Computed values

compound	space group	system	method	remark	result
amorphous In2O3 (a-In2O3)	-	O atom (neighbours In at 2.08 Å (which has 5 O), In at 2.13 Å (5 O), In at 2.38 Å (6 O), In at 2.64 Å (6 O); 3.89 Å from the defect) at an O vacancy (charge 0; the missing O was bonded to 4 In; nearest metals In at 1.8 Å, In at 2.2 Å, In at 2.9 Å, In at 3.0 Å and In at 3.1 Å), 1 eV broadening, energy scale calibrated to ZnO's measured peak	LAK with a full core hole on r2SCAN geometries	not checked against measurements; a learned potential made the glass; it may ionize in a larger cell; includes a lasting rearrangement of the glass	peak absorption cross section at the oxygen K edge (1st peak out of 4) 0.89 Mb; peak absorption cross section at the oxygen K edge (2nd peak out of 4) 0.66 Mb; σ_abs at the 3rd of 4 O K-edge peaks 0.56 Mb; maximum cross-section of the 4th of 4 peaks in the O K-edge absorption spectrum 0.40 Mb
silicon	Fd-3m	F on an interstitial site at the Shockley partial with a 90° angle between Burgers vector and dislocation line, Burgers vector 1/6⟨112⟩, line along ⟨110⟩, glide plane (111), core structure: glide set, with the double-period reconstruction, one defect per 15.4 Å of line	dielectric-dependent r2SCAN hybrid on r2SCAN geometries	the same calculation in r2SCAN missed its lab check	dislocation binding energy of the defect with charge +1, positive if attractive 0.86 eV
MoO(C6H6)* → Mo(C6H6)* + O* on Mo(111)	-	-	rev-vdW-DF2	-	breaking Mo-O bond distance at the TS 3.56 Å; absolute value of the transition-state imaginary frequency, frozen slab 101 cm-1; net Bader charge of the adsorbate at the transition state -1.69 e; zero-point energy contribution to the forward activation barrier -0.03 eV
amorphous InGaZnO4 generated with a cooling rate of 270 K/ps	-	O atom (bonded to 3 In and 1 Zn; 3.20 Å from the defect) at an O vacancy holding one H (charge -1; as H on metal; the missing O was bonded to 1 In, 1 Ga and 1 Zn; nearest metals Zn at 1.6 Å, In at 2.0 Å, Ga at 2.5 Å, Zn at 3.1 Å and Zn at 3.5 Å)	HSE06 on r2SCAN geometries	such values missed their lab check; a learned potential made the glass; it may ionize in a larger cell; metals trap two of the electrons, and in HSE06 such forms are almost never as stable as charge +1; includes a lasting rearrangement of the glass	¹⁷O quadrupole coupling constant (C_Q) -1.56 MHz
SiBrCH3 on the Si-terminated (111) surface of C54-phase TiSi2	-	-	rev-vdW-DF2	this method missed its lab check	formation energy with CH4(g), SiH4(g), HBr(g) and H2(g) as reference species -1.19 eV
ALD surface step Si2H6* + F* → SiH3SiH2* + HF* on Ir(111) with 7.8 nm⁻² of preadsorbed F	-	1.03 nm² cell	RPBE//rev-vdW-DF2	an adsorbed state may be short-lived; only a state on top of the layer, and a chemisorbed one may have been missed; it may split as it lands; only an estimate, as no saddle converged; a reactant or product has no intact minimum	activation energy relative to the separately adsorbed reactants 0.02 eV
H loss from cyclo[C(CC)CHCHCCHCH]* to the surface, giving cyclo[C(CC)CCHCCHCH]* + H*, on Ru(10-11)	-	-	harmonic transition-state theory on rev-vdW-DF2	this method missed its lab check on barriers	base-10 logarithm of the forward reaction rate constant in s⁻¹ at 200 °C 6.4; base-10 logarithm of the forward reaction rate constant in s⁻¹ at 300 °C 7.6; base-10 logarithm of the forward reaction rate constant in s⁻¹ at 400 °C 8.5; common logarithm of the rate constant of the back reaction in s⁻¹ per site, at 300 °C and unit coverages 7.5
an O vacancy with added H near the interface of amorphous SiO2 on amorphous InGaZnO4	-	1.6 Å into the amorphous SiO2 from interface 1	hybrid DFT (HSE06)	one site in one model; the passivant doesn't stay bonded at the defect	M_tot (spin) for charge state +3 0.00 μB; length of the shortest bond formed by the H atom, with O, charge state +3 0.967 Å; IAO partial charge on H (charge state +3) 0.45 e